- SnBO2F (C2): r²SCAN+rVV10 calculated band gap 3.2 eV
- NaCdF3 (Pnma, orthorhombic): DFT-HSE06 calculated band gap 5.3 eV
- BaCaOsH6 (F-43m, cubic): DFT-r2SCAN maximum electromechanical coupling coefficient k_t² 11.8 %, piezoelectric charge coefficient d33 along the direction of its maximum 37.5 pC/N, largest e33 over all crystal orientations 1.07 C m⁻², highest longitudinal piezoelectric g constant 207.0 mV m/N, piezoelectric d coefficient for hydrostatic loading 0.0 pC/N, maximum shear piezoelectric coefficient 64.9 pC/N
- NaSbF6 (R-3): r²SCAN, of the electrons alone, at long wavelengths optical refractive index 1.364, birefringence δ 0.003
- RaHgO2 (R-3m, rhombohedral): G0W0@r²SCAN (with r²SCAN's spin-orbit coupling added) calculated min. direct gap (G0W0, incl. SOC) 4.41 eV, lowest direct bandgap relative to the fundamental bandgap (one-shot GW with spin-orbit interaction) 0.26 eV
- BeCN2 (Cc, monoclinic): r²SCAN+rVV10 crystallographic density Dx 2.27 g/cm^3, energy relative to competing phases -82 meV per atom, cohesive energy per atom 5.92 eV atom⁻¹
- antifluorite Rb2S (Fm-3m, cubic): r²SCAN+rVV10 net magnetization 0.0 Bohr magnetons per atom
- In3Hf2NCl2 (P-3m1, trigonal): r²SCAN+rVV10, from the Fermi surface mean plasma frequency 5.58 eV
- K4Cd6As5 (I4/mmm, tetragonal): DFT-r2SCAN calculated band gap 0.0 eV
- LiNiSn (R-3m): DFT-PBEsol E_f -0.2 eV atom⁻¹
- CuSnCl3 (R3c, rhombohedral): r²SCAN+rVV10 crystallographic density Dx 3.90 g/cm^3, energy relative to competing phases 64 meV per atom, cohesive energy per atom 3.23 eV atom⁻¹
- Rb2(Cl3)(ClO4) (I-42m, tetragonal): DFT-HSE06 calculated band gap 4.5 eV
- tsumoite (BiTe): vdW-DF-cx net magnetization 0.0 Bohr magnetons per atom
- KLu2F7 (Cmmm, orthorhombic): r²SCAN+rVV10 crystallographic density Dx 5.48 g/cm^3, energy relative to competing phases 54 meV per atom, cohesive energy per atom 5.78 eV atom⁻¹
- K3TaSe4 (Pnma, orthorhombic): r²SCAN+rVV10 calculated band gap 2.5 eV
- KNbSiO5 (Cm, monoclinic): DFT-r2SCAN calculated band gap 3.0 eV